Computed values

Within r²SCAN, AgAuNi6In2 (space group Cm) is found to have a DOS near EF (about ±0.4 eV) of 0.961 states/eV per atom.

Within HSE, an Al dopant on a Ge site (Al(Ge)) (site 2 of 2) in tetragonal Y8Ge5S (space group I-4) (1 out of 10) (remark: doubtful: the cells may differ in a second way, such as a distortion that only some of them made, so their differences needn't come from the stated change) is found to have a DOS near EF (about ±0.4 eV) of 0.566 states/eV per atom.

Within HSE, a Nb dopant on a Mn site (Nb(Mn)) in G-phase MnAl12 (1 out of 4) is found to have a DOS near EF (about ±0.4 eV) of 0.254 states/eV per atom.

monoclinic HfZrV2C3N (space group P2/m) was studied in OFR2 (remark: doubtful: the cells may differ in a second way, such as a distortion that only some of them made, so their differences needn't come from the stated change), where its DOS near EF (about ±0.4 eV) equals 0.412 states/eV per atom.

A neutral vacant vanadium site (Va(V)) in rhombohedral Hf2V3Rh (space group R-3m) (supercell size: 24 atoms) was studied in r2SCAN-L, where its DOS near EF (about ±0.4 eV) equals 1.060 states/eV per atom.

A neutral Ru-on-La antisite in SrLaRu2Si2 (space group P4mm) (24-atom cell) was studied in r²SCAN, where its DOS near EF (about ±0.4 eV) equals 0.681 states/eV per atom.

Within r2SCAN+D3(BJ), rhombohedral WS2 (space group R-3m) is found to have a DOS near EF (about ±0.4 eV) of 0.393 states/eV per atom.

monoclinic Pd3AuCu2Sn8 (space group Pm) was studied in HSE12s, where its DOS near EF (about ±0.4 eV) equals 0.321 states/eV per atom.

Neutral Mg on the Zn site (Mg(Zn)) in hexagonal Mg7Zn (space group P-6m2) (supercell size: 48 atoms) was studied in rVV10 (remark: doubtful), where its DOS near EF (about ±0.4 eV) equals 0.343 states/eV per atom.

Within r²SCAN, Pb substituting for Zr (15-fold site) in Zr3AlS (space group Cmcm) (1 in 18) is found to have a DOS near EF (about ±0.4 eV) of 0.559 states/eV per atom.

Within r²SCAN, a neutral Nb vacancy (site 1 of 5) in Nb14WZn (space group P4/mmm) (32-atom cell) is found to have a DOS near EF (about ±0.4 eV) of 1.058 states/eV per atom.

Within OFR2, a Nb dopant on a Ta site (Nb(Ta)) in hexagonal TaWS2Te2 (space group P-6m2) (25% Nb doping) (remark: doubtful: the cells may differ in a second way, such as a distortion that only some of them made, so their differences needn't come from the stated change) is found to have a DOS near EF (about ±0.4 eV) of 0.567 states/eV per atom.